DFT results

PBEsol predicts that GaAlLu2O6 (Cm) has an average volume per atom of 11.7 A^3/atom. PBEsol predicts that a neutral Zn vacancy (site 4 of 4) in Zn2MgO3 (P3m1) (supercell size: 36 atoms) (remark: doubtful: the moment doesn't fit the electron count, so bands are partly filled on this k-mesh) has a total spin moment per cell of 1.714 μ_B and a maximum local spin moment of 0.281 μ_B. vdW-DF-C09 predicts that YOI (P4/nmm) has an average volume per atom of 22.9 A^3/atom. Experimentally, InN (phase not stated) has a band gap of 0.7 eV (298 K, low doping, approximate). revPBE predicts that the (110) surface of rock-salt InN (Fm-3m) (11.7 Å film) has a theoretical band gap of 0.00 eV. PBE gives the (110) face of ZnAuLa2 (P4/mmm) (5.4 Å thin film) a work function Φ of 2.80 eV. PBE gives a (0001) film of NbSi2 (about 13 Å thick, with tantalum in place of the outermost niobium) a work function Φ of 4.21 eV. PBE predicts that the (110) face of zinc-blende CuCl (5.6 Å thin film) has an IP of 5.56 eV. PBE predicts that Bi2Sb2PO4Cl (Cm) (remark: doubtful: the cell and its end members may not have kept one structure) has a mixing energy relative to Bi4PO4Cl and Sb4PO4Cl in the C2/m structure of -27.25 meV/atom.